Bi2Te2Se [P21/m], (010) slab, 8.7 Å film; PBEsol; electron affinity χ 4.73 eV
ThRhSb [F-43m], (110) surface, 9.4 Å film; HSEsol; ionization potential 3.85 eV